We ran r²SCAN on Pb3CdRu4O14 (lead cadmium ruthenium oxide) (space group C2, monoclinic) and found that its volume is 12.6 Å³ per atom. When Nb3HfGe4Sb3Te (space group P4mm, tetragonal) is calculated with r²SCAN, the volume is 19.7 Å³ per atom. We ran r²SCAN on Y2Mo4O15 (space group P21/c) and found that its energy of formation is -2.61 eV per atom. We ran r²SCAN on InHf29N40 (space group Cm) and found that its energy of formation is -1.78 eV per atom. We ran HSE06 on MgSnP2 (magnesium tin phosphide) (space group P-4m2, tetragonal) and found that its theoretical band gap is 1.43 eV. We ran HSE06 on KZnSiO2(BO3) (space group P212121) and found that its theoretical band gap is 5.52 eV. When Co5O8 (cobalt oxide) (space group P-3m1, trigonal) is calculated with r²SCAN+U+rVV10, the energy of formation is -1.03 eV per atom. When a Be_Al center in YAlS3 (yttrium aluminum sulfide) (space group Pnma, orthorhombic) is calculated with r²SCAN, against HSE06's band edges, the defect's donor level, below the conduction-band bottom is 2.46 eV, the dopant acceptor level above the valence-band top is 0.73 eV and the defect's deepest level, from the nearer band edge is 0.73 eV. We ran HSE06 on CuBeGa2Si3BN8 (space group Pc) and found that its theoretical band gap is 3.94 eV. When Nb2BC (space group Cmcm, orthorhombic) is calculated with r²SCAN, the net moment is 0.00 μB per atom. We ran r²SCAN+rVV10 on Cs5LaBi4Te10 (cesium lanthanum bismuth telluride) (space group C2/m, monoclinic) and found that its shear modulus is 15 GPa and its Young's modulus is 39 GPa. When GdGeBO5 (space group P2_1/c, monoclinic) is calculated with r²SCAN, the energy of formation is -2.74 eV per atom. When the (001) surface of Li2MgO2 (space group P42/nmc) is calculated with RPBE (remark: relaxed again to a volume 8% larger than its try's), the adsorption energy of H by RPBE is 1.31 eV. When the (11-20) surface of ZnSc2Ga2O7 (space group P63mc) is calculated with r²SCAN, the surface energy is 1.33 J/m². We ran r²SCAN on the (80-1) surface of Cu4Mg4NiO9 (copper magnesium nickel oxide) (space group C2/m, monoclinic) and found that its surface energy is 0.67 J/m². We ran r²SCAN on MgSr2TeO6 (space group C2/m, monoclinic) and found that its volume is 12.4 Å³ per atom. We ran r²SCAN on CuSm2LiO2Se2 (space group P-4m2, tetragonal) and found that its shear modulus is 44 GPa and its Young's modulus is 111 GPa. When Mn3Fe2Ge2Si (space group Cm) is calculated with r²SCAN, the bulk modulus is 100 GPa. We ran r²SCAN+rVV10 on the (001) surface of AuAlF8 (gold aluminum fluoride) (space group P2_1, monoclinic) and found that its semilocal electron affinity is 8.14 eV and its semilocal ionisation energy is 10.09 eV. When LuIn3O6 (space group P-3) is calculated with r²SCAN, the energy of formation is -2.32 eV per atom. We ran r²SCAN+rVV10 on the (001) surface of MgTlLi2SbSe4 (space group Cm, monoclinic) and found that its surface energy is 0.30 J/m². When the (211) surface of VMo intermetallic (space group Pm-3m, cubic) is calculated with r²SCAN, the work function is 4.00 eV. We ran HSE06, as a correction to r²SCAN+rVV10 on the (11-2) surface of Sn2OI2 (space group C2/m) and found that its ionisation energy by HSE06 is 5.05 eV. We ran r²SCAN+D4 on NbSc6Te7I7 (space group P321, trigonal) and found that its largest atomic moment is 1.33 μB, its magnetisation is 0.00 T and its lead of parallel spins over the best other order is -48 meV per magnetic atom.